DFT results

crystal  symmetry  functional  lightness (L*)  a* coordinate in CIELAB color space  colour coordinate b*  chroma in the CIE L*a*b* colour space
Hf3IrGa3  Cmcm  r2SCAN  77  1  6  6
ScCo₂Al  P4/mmm, tetragonal  r2SCAN  77  -2  5  6
Y2NiSb  Amm2  r2SCAN  75  -3  9  10
Ti₇NiC₅  Cmcm, orthorhombic  r2SCAN  75  0.00  2  2
Ca₅Zn  P4/mmm, tetragonal  r2SCAN  89  -4  17  18
Ca₂Pt₃Si₅  Ibam, orthorhombic  r2SCAN  72  5  3  6
Ti₂Pt₂In  P4₂/mnm, tetragonal  r2SCAN  80  2  2  3
SrIr₂Ga₃  Cmcm, orthorhombic  r2SCAN  75  3  5  6
Ag₄Au₃Sn₂  C2/m, monoclinic  r2SCAN  90  0.00  5  5
Y₃ScAl₄  P4/mmm, tetragonal  r2SCAN  82  0.00  2  2
La₂Rh₂Pd  Immm, orthorhombic  r2SCAN  79  1  0.00  1
C15 YbNi₂  -  r2SCAN  80  -3  8  8
VW₂Mo  Immm, orthorhombic  r2SCAN  80  1  0.00  1
fluorite-type CuAl2  Fm-3m  r2SCAN  65  2  -30  31
Sr₂CoFeO₆  I4/mmm, tetragonal  r²SCAN+U  67  -1  0.00  1
Sr₃Pd₂Ga₃  Cmcm, orthorhombic  r2SCAN  80  -1  6  6
Cu₃SiSe₂S₂  C2, monoclinic  r2SCAN  48  0.00  -12  12
ScTe5  Cm  r²SCAN+rVV10  74  1  -1  1
Er₃Cu₄Sn₄  C2/m, monoclinic  r2SCAN  75  -2  -2  2
Pd₂Cu₄Au₃  C2/m, monoclinic  r2SCAN  82  0.00  6  6
IrPtZnGa  F4̄3m, cubic  r2SCAN  76  1  2  2
LaPdSn₂  P2₁/m, monoclinic  r2SCAN  76  1  2  2
L12 Pt₃Al  -  r2SCAN  83  1  -4  4
ordered Mg₁.₅Zn₃.₅Ga  R3̄m, rhombohedral  r2SCAN  91  0.00  -2  2
Sc₃Ru₃Sn₂Si  P6̄2m, hexagonal  r2SCAN  75  5  -3  5
CaLa2Cu4Si4  Immm  r2SCAN  72  4  3  5
Ba2Mg6Zn  C2/m  r2SCAN  86  0.00  3  3
ScCoCuGa  F4̄3m, cubic  r2SCAN  73  5  3  6
Ca2Pd3AuIn2  P3m1  r2SCAN  81  5  11  12
Ir2Si  Pnma  r2SCAN  78  0.00  3  3
SrNiIn₂  Cmcm, orthorhombic  r2SCAN  82  0.00  5  5
HfVZn₄  F4̄3m, cubic  r2SCAN  80  2  1  2